Formula & Case & Functional & Remark & Result \\
\hline
amorphous mixed oxide of indium, gallium and zinc in the atomic proportions 2:3:1 & O atom (bonded to 1 In, 2 Ga and 1 Zn; 3.09 Å from the defect) at interstitial H (charge +1; as a hydroxyl; nearest metals Ga at 2.6 Å, Zn at 2.6 Å, Ga at 2.6 Å, Ga at 2.9 Å and Ga at 3.3 Å) & r²SCAN & such values missed their lab check; a learned potential made the glass & C_Q(¹⁷O) -2.63 MHz; quadrupolar asymmetry parameter η$_Q$ 0.84 \\
amorphous In-Ga-Zn oxide (In:Ga:Zn = 10:1:1) & O atom (bonded to 2 In and 1 Ga; 3.03 Å from the defect) at an O vacancy holding one H (charge -1; as H on metal; the missing O was bonded to 3 In and 1 Zn; nearest metals In at 1.7 Å, In at 2.0 Å, In at 2.3 Å, In at 3.5 Å and In at 3.9 Å) & HSE06 on r2SCAN geometries & such values missed their lab check; a learned potential made the glass; it may ionize in a larger cell; metals trap two of the electrons, and in HSE06 such forms are almost never as stable as charge +1 & C_Q(¹⁷O) 4.52 MHz \\
amorphous mixed oxide of indium, gallium and zinc in the atomic proportions 1:3:2 & O atom (bonded to 2 In and 2 Zn; 2.98 Å from the defect) at interstitial H (charge -1; as H on metal; nearest metals Zn at 1.7 Å, Zn at 2.1 Å, Ga at 2.5 Å, In at 3.2 Å and Zn at 3.4 Å) & HSE06 on r2SCAN geometries & such values missed their lab check; a learned potential made the glass; usually not the lowest form at this charge & C_Q(¹⁷O) -2.63 MHz \\
amorphous oxide of In and Ga in the atomic ratio 1:2 & O atom (bonded to 1 In and 3 Ga; 2.81 Å from the defect) at interstitial H (charge -1; as H on metal; nearest metals Ga at 1.5 Å, Ga at 2.2 Å, Ga at 2.8 Å, Ga at 3.1 Å and Ga at 3.7 Å) & LAK on r2SCAN geometries & such values missed their lab check; a learned potential made the glass; usually not the lowest form at this charge; includes a lasting rearrangement of the glass & C_Q(¹⁷O) -1.70 MHz \\
amorphous mixed oxide of indium, gallium and zinc in the atomic proportions 3:1:1 & O atom (bonded to 2 In and 2 Ga at 1.89 to 2.28 Å), pristine, quenched model 4 & HSE06 on r2SCAN geometries & such values missed their lab check; a learned potential made the glass & C_Q(¹⁷O) 1.64 MHz \\
amorphous oxide of In and Ga in the atomic ratio 2:1 & O atom (neighbours Ga at 1.89 Å (which has 4 O), Ga at 1.94 Å (4 O), In at 2.39 Å (6 O); 3.24 Å from the defect) at an O vacancy (charge 0; the missing O was bonded to 1 In and 2 Ga; nearest metals In at 1.7 Å, Ga at 1.8 Å, Ga at 2.5 Å, Ga at 3.3 Å and In at 3.4 Å) & HSE06 on r2SCAN geometries & such values missed their lab check; a learned potential made the glass; includes a lasting rearrangement of the glass & C_Q(¹⁷O) -4.43 MHz; quadrupolar asymmetry parameter η$_Q$ 0.82 \\
amorphous mixed oxide of indium, gallium and zinc in the atomic proportions 2:2:1 & O atom (bonded to 2 In, 1 Ga and 1 Zn; 3.14 Å from the defect) at interstitial H (charge +1; as a hydroxyl; nearest metals Zn at 2.3 Å, Zn at 2.5 Å, In at 2.7 Å, Ga at 2.9 Å and Ga at 3.0 Å) & LAK on r2SCAN geometries & such values missed their lab check; a learned potential made the glass; includes a lasting rearrangement of the glass & C_Q(¹⁷O) 2.37 MHz \\
non-crystalline Ga$_2$O$_3$ & O atom (bonded to 3 Ga; 3.68 Å from the defect) at an O vacancy (charge +2; the missing O was bonded to 3 Ga; nearest metals Ga at 2.4 Å, Ga at 2.5 Å, Ga at 2.6 Å, Ga at 3.5 Å and Ga at 3.5 Å) & r²SCAN & such values missed their lab check; a learned potential made the glass; includes a lasting rearrangement of the glass & C_Q(¹⁷O) 3.73 MHz; quadrupolar asymmetry parameter η$_Q$ 0.17 \\
amorphous mixed oxide of indium, gallium and zinc in the atomic proportions 2:1:3 & O atom (bonded to 1 In, 1 Ga and 2 Zn; to 1 In, 1 Ga and 1 Zn without the defect; 3.40 Å from the defect) at an O vacancy (charge 0; the missing O was bonded to 2 In, 1 Ga and 1 Zn; nearest metals Ga at 1.7 Å, In at 2.1 Å, In at 2.4 Å, Zn at 2.7 Å and Zn at 2.9 Å) & r²SCAN & such values missed their lab check; a learned potential made the glass; it may ionize in a larger cell & C_Q(¹⁷O) 3.06 MHz; quadrupolar asymmetry parameter η$_Q$ 0.63 \\
amorphous In-Ga-Zn oxide (In:Ga:Zn = 2:1:1) & O atom (bonded to 3 In; 2.72 Å from the defect) at an O vacancy (charge +2; the missing O was bonded to 4 In; nearest metals In at 2.1 Å, In at 2.5 Å, In at 2.6 Å, In at 2.7 Å and Zn at 3.6 Å) & HSE06 on r2SCAN geometries & such values missed their lab check; a learned potential made the glass & C_Q(¹⁷O) 6.13 MHz \\
amorphous oxide of In and Zn in the atomic ratio 1:1 & O atom (bonded to 2 In and 1 Zn at 1.89 to 2.14 Å), pristine, quenched model 2 & r²SCAN & such values missed their lab check; a learned potential made the glass & C_Q(¹⁷O) 6.35 MHz; quadrupolar asymmetry parameter η$_Q$ 0.34 \\
a-InGaZnO$_4$ model prepared by cooling at 270 K/ps & O atom (bonded to 3 In and 1 Zn; 2.92 Å from the defect) at an O vacancy (charge 0; the missing O was bonded to 2 In and 2 Zn; nearest metals In at 1.4 Å, Zn at 2.0 Å, Zn at 2.0 Å, Zn at 3.3 Å and Ga at 3.3 Å) & LAK on r2SCAN geometries & such values missed their lab check; a learned potential made the glass; the structure isn't a minimum in HSE06; includes a lasting rearrangement of the glass & C_Q(¹⁷O) -2.52 MHz \\
amorphous oxide of Ga and Zn in the atomic ratio 5:1 & O atom (bonded to 3 Ga; to 2 Ga and 1 Zn without the defect; 2.08 Å from the defect) at an O vacancy (charge +2; the missing O was bonded to 2 Ga and 1 Zn; nearest metals Ga at 2.0 Å, Zn at 2.4 Å, Ga at 2.9 Å, Ga at 3.0 Å and Ga at 3.1 Å) & LAK on r2SCAN geometries & such values missed their lab check; a learned potential made the glass; includes a lasting rearrangement of the glass & C_Q(¹⁷O) 6.53 MHz \\
amorphous mixed oxide of indium, gallium and zinc in the atomic proportions 3:2:1 & O atom (bonded to 3 Ga; 2.18 Å from the defect) at an O vacancy (charge +2; the missing O was bonded to 2 In and 2 Ga; nearest metals In at 2.2 Å, Ga at 2.2 Å, Ga at 2.3 Å, In at 2.4 Å and In at 3.0 Å) & r²SCAN & such values missed their lab check; a learned potential made the glass; includes a lasting rearrangement of the glass & C_Q(¹⁷O) 6.14 MHz; quadrupolar asymmetry parameter η$_Q$ 0.49 \\
amorphous mixed oxide of indium, gallium and zinc in the atomic proportions 4:2:3 & O atom (bonded to 1 In and 2 Ga; 3.23 Å from the defect) at an O vacancy holding two H (charge 0; as two H on metals; the missing O was bonded to 4 In; nearest metals In at 2.1 Å, In at 2.2 Å, In at 2.6 Å, In at 2.6 Å and In at 3.3 Å) & HSE06 on r2SCAN geometries & such values missed their lab check; a learned potential made the glass & C_Q(¹⁷O) 4.93 MHz \\
amorphous mixed oxide of indium, gallium and zinc in the atomic proportions 3:1:2 & O atom (bonded to 3 In and 1 Zn; 3.88 Å from the defect) at an O vacancy holding two H (charge +2; as one H on metal and a hydroxyl; the missing O was bonded to 2 In and 1 Ga; nearest metals Ga at 1.8 Å, In at 2.2 Å, In at 2.4 Å, Ga at 3.4 Å and Zn at 3.5 Å) & LAK on r2SCAN geometries & such values missed their lab check; a learned potential made the glass & C_Q(¹⁷O) -2.23 MHz \\
amorphous oxide of In and Zn in the atomic ratio 2:1 & O atom (of a hydroxyl; neighbours In at 2.17 Å (which has 5 O), In at 2.19 Å (6 O); H at 0.991 Å; 0.99 Å from the defect) at interstitial H (charge +1; as a hydroxyl; nearest metals In at 2.4 Å, In at 2.7 Å, In at 2.8 Å, In at 2.9 Å and In at 3.3 Å) & HSE06 on r2SCAN geometries & such values missed their lab check; a learned potential made the glass; the sign means little, as η is near 1 & C_Q(¹⁷O) 5.32 MHz; quadrupolar asymmetry parameter η$_Q$ 0.96 \\
amorphous In-Ga-Zn oxide (In:Ga:Zn = 1:2:1) & O atom (bonded to 2 Ga and 1 Zn at 1.82 to 2.00 Å), defect-free, quenched sample 2 & r2SCAN with semicore states & such values missed their lab check; a learned potential made the glass & C_Q(¹⁷O) -4.06 MHz \\
amorphous oxide of Ga and Zn in the atomic ratio 1:1 & O atom (bonded to 2 Ga and 1 Zn; 2.32 Å from the defect) at an O vacancy (charge +2; the missing O was bonded to 2 Ga and 1 Zn; nearest metals Ga at 1.9 Å, Ga at 2.0 Å, Zn at 2.2 Å, Zn at 3.1 Å and Ga at 3.2 Å) & LAK on r2SCAN geometries & such values missed their lab check; a learned potential made the glass; the sign means little, as η is near 1 & C_Q(¹⁷O) 4.81 MHz \\
amorphous oxide of In and Ga in the atomic ratio 1:1 & O atom (bonded to 1 In and 2 Ga; 3.02 Å from the defect) at an O vacancy (charge 0; the missing O was bonded to 2 In and 1 Ga; nearest metals Ga at 1.7 Å, In at 1.9 Å, In at 2.0 Å, Ga at 3.7 Å and In at 3.7 Å) & HSE06 on r2SCAN geometries & such values missed their lab check; a learned potential made the glass; the structure isn't a minimum in HSE06 & C_Q(¹⁷O) 6.09 MHz \\
amorphous mixed oxide of indium, gallium and zinc in the atomic proportions 1:3:6 & O atom (bonded to 1 Ga and 2 Zn at 1.80 to 1.89 Å), pristine, quenched model 2 & HSE06 on r2SCAN geometries & such values missed their lab check; a learned potential made the glass & C_Q(¹⁷O) 3.28 MHz \\
amorphous mixed oxide of indium, gallium and zinc in the atomic proportions 1:1:2 & O atom (bonded to 2 In and 2 Zn; 2.50 Å from the defect) at interstitial H (charge -1; as H on metal; nearest metals Zn at 1.7 Å, In at 2.1 Å, Zn at 2.3 Å, Ga at 2.6 Å and In at 3.2 Å) & HSE06 on r2SCAN geometries & such values missed their lab check; a learned potential made the glass; usually not the lowest form at this charge & C_Q(¹⁷O) -2.22 MHz \\
amorphous oxide of Ga and Zn in the atomic ratio 1:2 & O atom (bonded to 1 Ga and 2 Zn; 2.79 Å from the defect) at an O vacancy holding one H (charge -1; as H on metal; the missing O was bonded to 2 Ga and 1 Zn; nearest metals Ga at 1.6 Å, Ga at 1.7 Å, Zn at 2.1 Å, Zn at 2.6 Å and Zn at 3.5 Å) & LAK on r2SCAN geometries & such values missed their lab check; a learned potential made the glass; metals trap two of the electrons, and in HSE06 such forms are almost never as stable as charge +1 & C_Q(¹⁷O) 4.43 MHz \\
amorphous mixed oxide of indium, gallium and zinc in the atomic proportions 5:1:6 & O atom (bonded to 3 In; to 3 In and 1 Zn without the defect; 2.25 Å from the defect) at an O vacancy (charge +2; the missing O was bonded to 4 In; nearest metals In at 1.7 Å, In at 2.1 Å, In at 2.3 Å, In at 2.5 Å and Zn at 3.2 Å) & r²SCAN & such values missed their lab check; a learned potential made the glass; includes a lasting rearrangement of the glass & C_Q(¹⁷O) 4.61 MHz; quadrupolar asymmetry parameter η$_Q$ 0.59 \\
amorphous oxide of In and Ga in the atomic ratio 3:1 & O atom (bonded to 3 In; 3.26 Å from the defect) at an O vacancy holding one H (charge +1; as H on metal; the missing O was bonded to 1 In and 2 Ga; nearest metals Ga at 2.1 Å, In at 2.3 Å, Ga at 2.7 Å, Ga at 3.3 Å and In at 3.5 Å) & r²SCAN & such values missed their lab check; a learned potential made the glass & C_Q(¹⁷O) 5.83 MHz; quadrupolar asymmetry parameter η$_Q$ 0.53 \\
amorphous oxide of In and Zn in the atomic ratio 1:2 & O atom (bonded to 2 In and 2 Zn; 2.84 Å from the defect) at interstitial H (charge +1; as a hydroxyl; nearest metals Zn at 2.5 Å, Zn at 2.6 Å, In at 2.6 Å, In at 2.6 Å and Zn at 2.8 Å) & r²SCAN & such values missed their lab check; a learned potential made the glass & C_Q(¹⁷O) 2.61 MHz; quadrupolar asymmetry parameter η$_Q$ 0.69 \\
amorphous mixed oxide of indium, gallium and zinc in the atomic proportions 2:1:2 & O atom (bonded to 1 In and 3 Zn; 3.42 Å from the defect) at interstitial H (charge -1; as H on metal; nearest metals In at 1.9 Å, In at 2.0 Å, Zn at 3.1 Å, Zn at 3.3 Å and Zn at 3.5 Å) & HSE06 on r2SCAN geometries & such values missed their lab check; a learned potential made the glass; usually not the lowest form at this charge; includes a lasting rearrangement of the glass & C_Q(¹⁷O) -2.68 MHz \\
amorphous Ga-Zn oxide (Ga:Zn = 2:1) & O atom (bonded to 3 Ga and 1 Zn; to 3 Ga without the defect; 2.45 Å from the defect) at interstitial H (charge -1; as H on metal; nearest metals Ga at 1.7 Å, Ga at 1.8 Å, Ga at 3.2 Å, Ga at 3.3 Å and Ga at 3.6 Å) & LAK on r2SCAN geometries & such values missed their lab check; a learned potential made the glass; usually not the lowest form at this charge; includes a lasting rearrangement of the glass & C_Q(¹⁷O) -2.36 MHz \\
amorphous oxide of In and Zn in the atomic ratio 1:5 & O atom (bonded to 4 Zn; 2.68 Å from the defect) at an O vacancy holding two H (charge 0; as two H on metals; the missing O was bonded to 1 In and 3 Zn; nearest metals Zn at 2.0 Å, Zn at 2.1 Å, In at 2.4 Å, Zn at 2.6 Å and Zn at 2.6 Å) & LAK on r2SCAN geometries & such values missed their lab check; a learned potential made the glass & C_Q(¹⁷O) 2.03 MHz \\